First-principles data

Q: What does DFT-HSE06 give for an Au–Mn defect pair (Au_Si–Mn_i) in diamond cubic elemental silicon (charge +1, spin 3/2, about C3v symmetry, nucleus: Si with 3 Si at 2.35 to 2.37 Å, 1 Au at 2.50 Å and 1 Mn at 2.72 Å, 2.72 Å from the atom with the most spin, mean of 3 alike) (remark: may be spin-contaminated; sensitive to the k-mesh; the isotropic part lacks core polarization)?
A: The ²⁹Si A-tensor principal component of least magnitude is 15.7 MHz, the intermediate-magnitude principal value of the ²⁹Si hyperfine tensor is 19.5 MHz and the largest-magnitude principal component of A(²⁹Si) is 43.2 MHz.

Task: estimate the DFT-HSE06 result for a Mg–O defect pair (Mg_Si–O_i) in 4H-carborundum (P6_3mc) (4H polytype, charge -1, spin 1/2, on the quasi-cubic site of Si, about Cs symmetry, nucleus: Si with 4 C at 1.81 to 1.88 Å, 1.81 Å from the atom with the most spin, mean of 2 alike) (remark: the isotropic part lacks core polarization).
Answer: ²⁹Si A-tensor principal component of least magnitude 30.9 MHz, intermediate-magnitude principal value of the ²⁹Si hyperfine tensor 32.0 MHz and largest-magnitude principal component of A(²⁹Si) 33.9 MHz

Task: estimate the DFT-HSE06 result for an Al–Si defect pair (Al_B–Si_B) in h-boron nitride (P6_3/mmc) (at the measured lattice, charge 0, spin 1/2, about C1 symmetry, nucleus: Si with 3 N at 1.68 to 1.71 Å, part of the defect and with the most spin) (remark: the isotropic part lacks core polarization).
Answer: ²⁹Si A-tensor principal component of least magnitude -709 MHz, intermediate-magnitude principal value of the ²⁹Si hyperfine tensor -710 MHz and largest-magnitude principal component of A(²⁹Si) -888 MHz

Task: estimate the DFT-HSE06 result for B on Si's site next to Hf on Si's site in alpha-quartz SiO2 (P3221) (charge 0, spin 1/2, about C1 symmetry, nucleus: Si with 4 O at 1.60 to 1.61 Å, 4.26 Å from the atom with the most spin) (remark: the isotropic part lacks core polarization).
Answer: ²⁹Si A-tensor principal component of least magnitude -1.02 MHz, intermediate-magnitude principal value of the ²⁹Si hyperfine tensor -1.32 MHz and largest-magnitude principal component of A(²⁹Si) -1.86 MHz

Q: What does DFT-HSE06 give for C on Si's site next to Ti on Si's site in beta-Si3N4 (P63/m) (charge -1, spin 1/2, about Cs symmetry, nucleus: Si with 4 N at 1.68 to 1.76 Å, 3.01 Å from the atom with the most spin, mean of 2 alike) (remark: the isotropic part lacks core polarization)?
A: The ²⁹Si A-tensor principal component of least magnitude is -8.09 MHz, the intermediate-magnitude principal value of the ²⁹Si hyperfine tensor is -9.29 MHz and the largest-magnitude principal component of A(²⁹Si) is -9.42 MHz.

Q: What does DFT-HSE06 give for a Si–Ti defect pair (Si_Al–Ti_Al) in wurtzite aluminium nitride (charge 0, spin 1, about C1 symmetry, nucleus: Si with 4 N at 1.72 to 1.79 Å, part of the defect, 3.17 Å from the atom with the most spin) (remark: the isotropic part lacks core polarization)?
A: The ²⁹Si A-tensor principal component of least magnitude is -16.9 MHz, the intermediate-magnitude principal value of the ²⁹Si hyperfine tensor is -17.7 MHz and the largest-magnitude principal component of A(²⁹Si) is -19.3 MHz.

Q: What does DFT-HSE06 give for a Si–N defect pair (Si_Ga–N_i) in wurtzite gallium(III) nitride (charge +1, spin 1/2, about Cs symmetry, nucleus: Si with 4 N at 1.69 to 1.78 Å, part of the defect, 2.61 Å from the atom with the most spin) (remark: the isotropic part lacks core polarization)?
A: The ²⁹Si A-tensor principal component of least magnitude is -94.2 MHz, the intermediate-magnitude principal value of the ²⁹Si hyperfine tensor is -94.4 MHz and the largest-magnitude principal component of A(²⁹Si) is -120 MHz.

Q: What does DFT-HSE06 give for interstitial Cr in zinc-blende SiGe (F-43m) (an ordered alloy, charge +1, spin 5/2, about Td symmetry, nucleus: Si with 4 Ge at 2.40 Å, 4.62 Å from the atom with the most spin, mean of 12 alike) (remark: the isotropic part lacks core polarization)?
A: The ²⁹Si A-tensor principal component of least magnitude is -2.18 MHz, the intermediate-magnitude principal value of the ²⁹Si hyperfine tensor is -2.33 MHz and the largest-magnitude principal component of A(²⁹Si) is -2.85 MHz.